Simulation summary

At the LAK on r2SCAN geometries level, an O atom (bonded to 2 In and 1 Zn; 3.52 Å from the defect) at an O vacancy holding one H (charge -1; as H on metal; the missing O was bonded to 1 In, 1 Ga and 1 Zn; nearest metals In at 1.8 Å, Zn at 1.9 Å, Ga at 2.1 Å, In at 2.7 Å and In at 3.5 Å) in non-crystalline InGaZnO4 (remark: such values missed their lab check; a learned potential made the glass; it may ionize in a larger cell; metals trap two of the electrons, and in HSE06 such forms are almost never as stable as charge +1) shows an oxygen-17 quadrupolar coupling C_Q of 4.33 MHz.
According to PBEsol on HSE06 geometries, interstitial Si in zinc-blende SiGe [F-43m] (an ordered alloy, charge +1, spin 1/2, about C1 symmetry) (remark: this charge is never the stable one; sensitive to the k-mesh) has a total germanium spin population of 0.41 electrons and a total silicon spin population of 0.59 electrons.
At the r2SCAN+rVV10 level, H2O on the bare TaC(100) surface (molecularly adsorbed at 0.78 per nm²) (remark: this method missed its lab check) shows an adsorbate binding energy E_b (more negative = stronger binding) of -0.85 eV.
At the transition-state theory on optB88-vdW//r2SCAN+rVV10 level, the reaction Hf(NMe2)4 → C8H23HfN4* + H* (by C-H scission; Hf(NMe2)4 = tetrakis(dimethylamido)hafnium) at a full inhibitor layer of trimethylamine (bound by NMe3 → C3H8N* + ½ H2; 3.2 per nm²), less one molecule per cell, on bare (0001) face of ruthenium (in-plane cell area 1.57 nm², pressure of the gas 10 Pa) (remark: not checked against measurements; with estimated vibrations) shows an Arrhenius activation energy referenced to the adsorbed state at 250 °C of 0.68 eV, a common logarithm of the forward reaction rate coefficient (per second, from the adsorbed state) at 250 °C of 2.0, a base-10 logarithm of the reverse rate coefficient in s⁻¹ at 250 °C of 7.2 and a lg of the reactive collision probability at the surface at 250 °C of -6.8.
According to ωB97X-D3(BJ), a reaction intermediate of IrF6 + Al(C2H5)3 → Ir(C2H5)F5 + Al(C2H5)2F (ligand exchange, gas phase) (quartet, whose only reacting bonds are the old Ir-F and the new Al-F) has a d(Ir–F) for the bond broken by the reaction of 2.13 Å, a Mayer bond index of the Ir-F bond that the reaction cleaves of 0.28, a d(Al–C) for the bond broken by the reaction of 2.60 Å, a Mayer bond index of the Al-C bond that the reaction cleaves of 0.34, an Ir–C separation for the bond created by the reaction of 4.33 Å and an iridium-carbon bond order from Mayer analysis for the bond that the reaction forms of 0.00.
At the rev-vdW-DF2 level, the loss of one H atom from adsorbed SiH3OH to the Mo(321) surface, leaving SiH2OH* and H* (remark: this method missed its lab check; it probably has a faster way to split) shows a transition-state energy relative to the adsorbed reactant of 0.13 eV and a TS energy vs. gas-phase reactant of -2.27 eV.
At the HSE06 (partly with r2SCAN force constants) + T-matrix and Boltzmann transport level, a Sb_Si center in diamond cubic elemental silicon [Fd-3m, cubic] (defect charge +1, concentration 1e20 cm⁻³, carrier-phonon scattering not included) (remark: the same calculation in r2SCAN missed its lab check on dopants that give free carriers) shows an average inverse relaxation time for phonon-defect scattering at 1 THz (force-constant change ΔK only) of 0.0027 ns⁻¹, an average inverse relaxation time for phonon-defect scattering at 1.5 THz (force-constant change ΔK only) of 0.017 ns⁻¹, an average inverse relaxation time for phonon-defect scattering at 2 THz (force-constant change ΔK only) of 0.069 ns⁻¹, an average inverse relaxation time for phonon-defect scattering at 3 THz (force-constant change ΔK only) of 0.92 ns⁻¹, an average inverse relaxation time for phonon-defect scattering at 4 THz (force-constant change ΔK only) of 10 ns⁻¹ and an average inverse relaxation time for phonon-defect scattering at 6 THz (force-constant change ΔK only) of 9.1 ns⁻¹.
According to PBEsol (partly with r2SCAN force constants) + T-matrix and Boltzmann transport, a Zn_Zr center in m-zirconium(IV) oxide (q = -2, defect density 1×10²⁰ cm⁻³, without phonon-carrier scattering, orientational average) (remark: the same calculation in r2SCAN missed its lab check on dopants that give free carriers; the defect's scattering is probably a little low; the host's anharmonic force constants fit less well than usual) has a lattice thermal conductivity at 300 K with defect scattering from force-constant changes only of 8.18 W/(m K).
At the DFT (LDA) level, wurtzite AlN ((0001) film at -3% biaxial strain) (remark: the same calculation in r2SCAN+rVV10 missed its lab check) shows a squared thickness-mode coupling factor k_t² of 3.4 %.
At the scalar-relativistic r2SCAN level, a two-atom system of uncharged Al and Bi in free space (unrestricted formalism, lowest electronic state obtained) shows an excess of α over β electrons at an interatomic distance of 2 Å of 0.00, an excess of α over β electrons at an interatomic distance of 2.2 Å of 2 and an excess of α over β electrons at an interatomic distance of 2.4 Å of 2.
At the PBEsol + Landauer transport level, the 56-degree asymmetric boundary joining the (5 -1 2) and (2 -1 -1) faces of two FeB-type TiSi grains (remark: the same calculation in r2SCAN missed its lab check on pure metals' clean boundaries; a lower structure may exist) shows an area-normalized resistance of 5.67 fΩ m², an average electron reflection coefficient of 58.7 % and a Landauer conductance per unit area of 0.1036 ×10¹⁵ S/m².
At the PBE0-D3(BJ)/SMD//B3LYP-D4 level, the aqueous cleavage of the Si-N bond of SiF3-N(SiH3)2 (a cluster model of silicon nitride) by water (helped by F⁻) (3 further explicit waters, etchant at 1 mol/L, associative path) (remark: this method missed its lab check) shows a relative Gibbs energy of the pre-reactive complex (25 °C, separated reactants as zero) of 42.0 kJ/mol, a relative free energy ΔG of the adduct IM1 at 25 °C (separated reactants taken as zero) of -26.2 kJ/mol, a Gibbs free energy of TS2 (Si–O bond formation) relative to the separated reactants at 25 °C of -3.7 kJ/mol, a relative free energy at 25 °C of the adduct formed as the second intermediate, with the sum of the isolated reactants set to zero of -9.9 kJ/mol, a Gibbs energy of the third reaction intermediate (adduct) minus the summed Gibbs energies of the individual reactants at 25 °C of 26.7 kJ/mol and a TS4 free energy referenced to the infinitely separated reactants (Si–F bond rupture and H transfer, 25 °C) of 37.4 kJ/mol.
According to transition-state theory on rev-vdW-DF2//r2SCAN+rVV10, the reaction O-InMe2* + NH2 → O-InMe(CH2)* + NH3 (hydrogen abstraction by a radical; following O-H* + InMe3 → O-InMe2* + CH4; the grafted In is bonded to one O and one OH of the surface) on α-cristobalite SiO2(101) surface with 4.9 single silanol groups/nm² (computational cell spanning 1.63 nm^2) (remark: not checked against measurements; depends by tenths of an eV on whether the radical is hydrogen-bonded; depends on whether the radical takes a hydrogen bond) has a log10 of the first-order rate constant in s⁻¹ for barrier crossing from the adsorbed state at 300 °C of 10.7.
According to PBEsol on r2SCAN geometries, Ir on Pt's site at the coherent twin boundary on (111) in cubic Pt (platinum) [Fm-3m, cubic] (remark: not checked against measurements) has an E_seg at the site nearest the fault plane, negative for binding of 0.004 eV and a segregation energy at the lowest-energy site near the fault (negative = bound) of -0.016 eV.
According to r2SCAN+rVV10 on rescaled rev-vdW-DF2 geometries, substitutional I at a top-layer Si site of the Si-terminated CoSi2(111) surface (relaxed I position: off-site) (remark: the same calculation in rev-vdW-DF2 missed its lab check on pure metals; the thin clean slab is slightly more stable with its upper planes slid) has a substitutional formation energy E_f (μ_I from gaseous HI minus 1/2 H2, μ_Si from bulk solid Si) of -0.78 eV and a ΔE_seg (this site minus the equivalent site at 6.1 Å depth) of -4.59 eV.
According to rev-vdW-DF2//r2SCAN+rVV10, the reaction Hf(OiPr)4 → Hf(OiPr)3* + OiPr* (Hf(OiPr)4 = tetraisopropoxohafnium) on amorphous MoO3 slab with a surface OH density of 4.1 per nm², modeling the native oxide on molybdenum (1.46 nm² periodic slab model) (remark: r2SCAN+rVV10 missed its lab check on barriers; from a constrained structure, not a true saddle; includes a rearrangement of the surface; one patch of a glass that a learned potential made) has an E_a from the adsorbed state of 0.31 eV.
At the rev-vdW-DF2 level, Sn on Si's site in free-standing monolayer MoSi2N4 (remark: an unsure charge correction; such values missed their lab check) shows an ε(-/2-) − E_v of 1.51 eV, an E_c − ε(-/2-) of 0.25 eV and an ε(-1/-2) − E_vac of -4.07 eV.
According to scalar-relativistic ωB97M-V, a two-atom system of uncharged Rh and In in free space (lowest electronic state obtained, classical binary collision, repulsive part of the potential only, energy in the centre-of-mass frame) (remark: not checked against measurements) has a σ_m at 100 eV of 5.24 Å², a σ_m at 300 eV of 3.37 Å², a σ_m at 1000 eV of 1.88 Å² and a σ_m at 3000 eV of 1.04 Å².
At the DFT-HSE06 level, Si on Ga's site in wurtzite GaN [P63mc] (in its lowest form at each charge) (remark: not checked against measurements) shows a V_rel (q = +1, E_F = VBM) of -5.1 Å³, a relaxation volume for q = +1, E_F at the CBM of 1.0 Å³, a dΔE_f/dε for (001) in-plane biaxial strain (positive in tension), q = +1, ε_F = 0 at the VBM of 73 meV/% and a dE^f/dε under [100] uniaxial tension, charge state +1, E_F = E_V of 25 meV/%.
At the r2SCAN ΔSCF level, an O atom (of a hydroxyl; neighbours In at 2.17 Å (which has 5 O), Zn at 2.26 Å (6 O), In at 2.27 Å (5 O); H at 0.971 Å; 0.97 Å from the defect) at interstitial H (charge +1; as a hydroxyl; nearest metals In at 2.5 Å, In at 2.6 Å, Zn at 2.7 Å, In at 2.8 Å and Zn at 2.8 Å) in amorphous In-Ga-Zn oxide (In:Ga:Zn = 1:1:2) (remark: a learned potential made the glass; without the cell's charged background, about 0.2 eV higher per unit of positive charge) shows a ΔBE(O 1s) relative to the O mean in the defect-free film of 1.35 eV.
According to HSE06 on r2SCAN geometries, an O atom (bonded to 3 In and 1 Ga at 1.85 to 2.34 Å) in amorphous multicomponent oxide with In, Ga and Zn cations in a mole ratio of 5:1:3 (quenched structure 1, no defects) (remark: such values missed their lab check; a learned potential made the glass) has an oxygen-17 quadrupolar coupling C_Q of 2.59 MHz.
At the DLPNO-CCSD(T)/CBS//B3LYP-D4 plus ωB97M-V/SMD solvation level, the aqueous reaction HF + Si(OH)3(OHf(OH)3) → Si(OH)4 + HfF(OH)3 (undissociated molecules at 1 mol/L in pure water, no explicit solvent) (remark: checked against only a few measurements; the continuum hydrates HF too weakly) shows a change in Gibbs energy on reaction at 25 °C of -35.7 kJ/mol.
According to PBE0-D3(BJ)//ωB97X-D3(BJ), gaseous LuCl (name: lutetium monochloride) (remark: not checked against measurements; includes a large, rough spin-orbit shift; more diffuse functions might bind the anion more) has an EA (adiabatic) of 0.44 eV and a vertical photodetachment energy of the anion of 0.46 eV.
At the r2SCAN on HSE06 geometries level, F_O–F_i in cubic diindium trioxide (charge +1, spin 1/2, about C1 symmetry, nucleus: O with 4 In at 2.09 to 2.45 Å and 1 F at 2.39 Å, with the most spin) shows an electric quadrupole interaction constant eQV_zz/h of O-17 of -6.89 MHz and a net unpaired spin inside the atomic Voronoi polyhedron of 0.419 electrons.